Q: What does r2SCAN give for CoPS (Pbca) (T = 600 K)?
A: The phononic part of the thermal conductivity for heat flow along the crystallographic a axis is 19 W m-1 K-1, the b-axis lattice thermal conductivity is 19 W m-1 K-1 and the κ_lat (c axis) is 16 W m-1 K-1.

Task: estimate the r2SCAN result for Ga2La4O9 (P2_1/c) (T = 300 K).
Answer: phononic part of the thermal conductivity for heat flow along the crystallographic a axis 1.9 W m-1 K-1, b-axis lattice thermal conductivity 1.5 W m-1 K-1 and κ_lat (c axis) 1.7 W m-1 K-1

Q: What does r2SCAN+rVV10 give for K3Ba2US6 (C2/m) (at 300 K)?
A: The phononic part of the thermal conductivity for heat flow along the crystallographic a axis is 2.1 W m-1 K-1, the b-axis lattice thermal conductivity is 1.8 W m-1 K-1 and the κ_lat (c axis) is 1.3 W m-1 K-1.

Task: estimate the r2SCAN result for Gd2IrO6 (P212121) (at 300 K).
Answer: lattice thermal conductivity κ_L 3.7 W m-1 K-1, lattice thermal conductivity κ_l in the absence of isotopic disorder 3.7 W m-1 K-1, lattice thermal conductivity κ_L for 100 nm grains 2.3 W m-1 K-1, lattice heat diffusivity 1.5 mm²/s, constant-volume heat capacity 2.43 MJ/(m³ K) and heat-capacity-weighted anharmonic linewidth-to-frequency ratio in percent 1.7

Q: What does r2SCAN give for CaMgSe2 (R-3m) (T = 300 K)?
A: The lattice thermal conductivity κ_L is 5.7 W m-1 K-1, the lattice thermal conductivity κ_l in the absence of isotopic disorder is 5.9 W m-1 K-1, the lattice thermal conductivity κ_L for 100 nm grains is 4.3 W m-1 K-1, the lattice heat diffusivity is 3.4 mm²/s, the constant-volume heat capacity is 1.69 MJ/(m³ K) and the heat-capacity-weighted anharmonic linewidth-to-frequency ratio in percent is 2.2.

Task: estimate the r2SCAN result for LaAu2O4 (C2/c) (at 600 K).
Answer: lattice thermal conductivity κ_L 3.8 W m-1 K-1, lattice thermal conductivity κ_l in the absence of isotopic disorder 3.8 W m-1 K-1, lattice thermal conductivity κ_L for 100 nm grains 3.0 W m-1 K-1, lattice heat diffusivity 1.4 mm²/s, constant-volume heat capacity 2.80 MJ/(m³ K) and heat-capacity-weighted anharmonic linewidth-to-frequency ratio in percent 4.5

Q: What does r2SCAN give for AuCs3Si4 (Pmmn) (T = 300 K)?
A: The lattice thermal conductivity κ_L is 0.54 W m-1 K-1, the lattice thermal conductivity κ_l in the absence of isotopic disorder is 0.54 W m-1 K-1, the lattice thermal conductivity κ_L for 100 nm grains is 0.43 W m-1 K-1, the lattice heat diffusivity is 0.49 mm²/s, the constant-volume heat capacity is 1.09 MJ/(m³ K) and the heat-capacity-weighted anharmonic linewidth-to-frequency ratio in percent is 4.6.

Task: estimate the r2SCAN+rVV10 result for BaP3 (C2/m) (T = 600 K).
Answer: phononic part of the thermal conductivity for heat flow along the crystallographic a axis 1.4 W m-1 K-1, b-axis lattice thermal conductivity 1.3 W m-1 K-1 and κ_lat (c axis) 1.7 W m-1 K-1